Computed values

formula, space group, case, functional, theoretical band-gap energy [eV]
Sc2PdGa3, P63/mmc, -, r²SCAN, 0.00
Cr3N2, -, "film with its surfaces parallel to the (0001) planes, approximately 7 Å thick", HSE06, 0.00
WCo2Pt, I-4m2, -, PBEsol+SOC, 0.00
In2HfCl2Br4, C2/m, "(001) surface, 6.0 Å film", HISS+SOC, 4.08
Y3PdAg2 (110) surface, P4/mmm, slab thickness = 10.0 Å, GGA-PBEsol, 0.00
Sr2Mn2SnO8, C2/m, -, HSE06, 3.26
NaAlPb2O6, R3, -, HSE06, 1.81
VPt4Pd2 (110) surface, C2/m, slab thickness = 3.5 Å, rev-vdW-DF2, 0.00